DFT-LDA predicts that ordered Si$_{0.5}$Ge$_{0.25}$Sn$_{0.25}$ (space group P$\bar{4}$m2) (ε$_{biax}$ = +1% in the (001) plane) has a lowest optical phonon at the zone centre (negative if imaginary) of 73.51 cm⁻¹.

GGA-PBE gives Mn2ZrTiO6 (space group R3) (-0.75% biaxial strain in the (0001) plane) (remark: doubtful: it includes the strain energy of another functional's geometry) an energy relative to the unstrained cell of 10.82 meV/atom.